With r2SCAN+rVV10 shifted to the HSE06 gap, we obtain for AgCeTeSe (space group R-3m) a refractive index extrapolated to infinite wavelength of 2.66, a clamped-ion dielectric permittivity ε(∞) of 7.09, a n(589 nm) of 2.87, a long-wavelength birefringence of 0.026, a Δn(589 nm) of 0.031 and an energy at which direct absorption first reaches 1 per micrometre of 2.43 eV. Calculations on AgCu9 (space group Cmmm) with r2SCAN meta-GGA yield a Cu–Cu nearest-neighbor distance of 2.51 angstrom and a minimum Cu–Ag interatomic distance of 2.58 angstrom. Calculations on In5Sr4Ge2 (space group P2/m) with r2SCAN meta-GGA yield a strontium 4d density of states at the Fermi energy per eV per strontium atom of 0.46, an indium 5s density of states at the Fermi energy per eV per indium atom of 0.072, an indium 5p density of states at the Fermi energy per eV per indium atom of 0.42, a germanium 4s density of states at the Fermi energy per eV per germanium atom of 0.039 and a germanium 4p density of states at the Fermi energy per eV per germanium atom of 0.21. With r2SCAN+U, we obtain for Tl2Ni(SO4)2·6H2O (space group P2_1/c) a minimum H–O interatomic distance of 0.98 angstrom, a minimum S–O interatomic distance of 1.48 angstrom, a minimum Ni–O interatomic distance of 2.03 angstrom and a minimum Tl–O interatomic distance of 2.79 angstrom. Calculations on C14H14B2N2NiO8S4 (space group P-1) with r2SCAN+rVV10 yield a minimum C–S interatomic distance of 1.71 angstrom and a minimum Ni–S interatomic distance of 2.16 angstrom. Calculations on SrYAgF6 (space group P-31c) with r2SCAN meta-GGA yield a cell volume per atom of 17.6 A^3/atom. Calculations on NpCd2PbO6 (space group R3) with r2SCAN+U yield a mean Bader basin volume V_Bader of Pb of 20.6 Å3, a mean Bader basin volume V_Bader of Cd of 15.4 Å3, a mean Bader basin volume V_Bader of Np of 14.2 Å3 and a mean Bader basin volume V_Bader of O of 14.2 Å3. With r2SCAN meta-GGA, we obtain for Sr2YRuO6 (space group P21/c) a 46 component of the elastic stiffness tensor in Voigt notation of 4.7 GPa. Calculations on Am2BaS4 (space group Pnma) with r2SCAN+rVV10 yield an abs(m_spin) on Am (SOC) of 5.64 Bohr magnetons and a net spin moment with SOC of 11.69 μB per formula unit. Calculations on BiRuY3 (space group P2_1/m) with r2SCAN+rVV10 yield a minimum Y–Ru interatomic distance of 2.69 angstrom and a minimum Y–Bi interatomic distance of 3.21 angstrom. Calculations on Al3Pt12Nb (space group P4/mmm) with r2SCAN meta-GGA yield a calculated band gap of 0.00 eV. With r2SCAN meta-GGA, we obtain for BiZn2Sr5 (space group I4/mcm) a G of 8.2 GPa, a Young modulus of 22.2 GPa, a Poisson coefficient of 0.35, a ρ_calc of 4.45 g/cc, a bulk modulus of 24.7 GPa and an AU of 19.